First-principles data

Compound & Space group & Method & Remark & Energy of formation [eV/atom] & experimental value \\
\hline
Hg$_{2}$Pb$_{3}$S$_{4}$Se & R3m & MACE-MPA-0+D3(BJ) (machine-learned potential) & - & -0.41 & - \\
Ag$_{2}$P$_{2}$Yb & P$\bar{3}$m1 & DFT-LDA & doubtful: it includes the strain energy of another functional's geometry & -0.42 & - \\
Cu$_{2}$In$_{5}$ & C2/m & SevenNet-0 (machine-learned potential) & doubtful: it relaxed to a cell whose proportions differ from the given one's by over 8% & 0.09 & - \\
MoO$_{6}$TiZr & Cm & rMS-RPBEl & doubtful: it includes the strain energy of another functional's geometry & -2.48 & - \\
Cd6Se5Te & P-3m1 & HSE & doubtful: it includes the strain energy of another functional's geometry & -0.55 & - \\
FeNi3Pt4 & I4/mmm & GGA-PBEsol & - & -0.14 & - \\
Cu$_{2}$GeTe$_{3}$ & Cc & r²SCAN & - & -0.12 & Cu2GeTe3 (phase not stated): formation enthalpy = -92 kJ/mol, or -0.159 eV/atom (298 K, EMF) \\
H$_{6}$IrLa & R$\bar{3}$m & PET-OMat-S (machine-learned potential) & - & -0.54 & - \\